{"formula": "C30H30HgN4", "sg": "P-1", "xc": "r2SCAN + SOC", "energy separation of the spin-split valence bands [meV]": 0.00, "linear spin-splitting coefficient for holes [eV Å]": 0.00, "conduction-band spin splitting [meV]": 0.00, "CB spin-splitting coefficient α [eV Å]": 0.00}